Computed values

1. Ni₂PdPtFe₄ [#25], under biaxial strain of -1.5% in the (100) plane: EAM (force field) V/N 12 Å3/atom
2. Pb₃Hf₃C₄Ge₂ [#156]: DFT (LDA) (remark: doubtful: it includes the strain energy of another functional's geometry) ΔEf 0.5 eV per atom
3. YBe₂N₂Cl [#187], under biaxial strain of +1.6% in the (0001) plane: DFT-PBEsol (remark: doubtful) hole eff. mass (directional harmonic avg.) 1.401 m_e
4. BaNaAgSnSe4 [C2], at 2 GPa: DFT-PBE (remark: doubtful) mean high-frequency relative permittivity 7.094, long-wavelength index of refraction (isotropic average) 2.663
5. Ba2ZrPbO6 [P4/mmm], -1.5% uniaxial strain along [001]: DFT-PBEsol average strain perpendicular to the loading direction 0.332 %
6. thallium monoiodide, 2D sheet, +2% equibiaxial in-plane strain: DFT (LDA) CBM effective mass 0.22 m_e
7. 1T-tantalum(IV) selenide: DFT (LDA) lowest ω_opt(Γ) (< 0 if imaginary) 155.4 cm-1
8. LiGeTaO5 [C2/c], +2.4% uniaxial strain along [010]: DFT-PBE CBM effective mass 1.03 m_e